Simulation summary

trigonal LuCuSSe (No. 156) / r2SCAN / formation energy per atom -1.47 eV atom⁻¹
rhombohedral MgPt₃Se₈ (No. 166) / HSE06+D3(BJ) / formation energy per atom -0.42 eV atom⁻¹
Sr2IrNi2 (Immm) / PBEsol / formation energy per atom -0.10 eV atom⁻¹
orthorhombic Hf₂NbAlC₄ (No. 47) / LDA / formation energy per atom -0.51 eV atom⁻¹